Computed values

PbMg24Zn4Ni3O32 in I4/mmm was studied in r2SCAN+U, where its volume equals 9.7 Å³ per atom. In experiments on BiBr3 (P21/c), the formation enthalpy is -264 kJ/mol. BiBr3 in Pnma (no spin) was studied in r2SCAN meta-GGA, where its energy of formation equals -0.78 eV per atom. An interstitial hydrogen atom in Nb3SiC in Cmcm was studied in r2SCAN meta-GGA, where its binding energy of one added H atom equals 0.04 eV, its volume that one added H atom takes up equals 1.9 Å³ and its change of the cell's net moment with one H atom added equals 0.00 μB. Ba16BeMn7I48 in P-1 was studied in r2SCAN+U+rVV10, where its bulk modulus equals 21 GPa. Within r2SCAN meta-GGA, the (110) surface of NaBa4Ga2B8O18Br3 in P42nm is found to have a surface energy of 0.78 J/m². Within r2SCAN meta-GGA, MgIn2N2 in P6_3/mmc is found to have a shear modulus of 64 GPa and a Young's modulus of 163 GPa. Within RPBE, the (001) surface of Pd13S2 in P-1 is found to have an adsorption energy of H by RPBE of -0.32 eV. Within r2SCAN meta-GGA, the (100) surface of Mg7NiO8 in Fm-3m (slab: large) is found to have an adsorption energy of H by r2SCAN of 0.72 eV.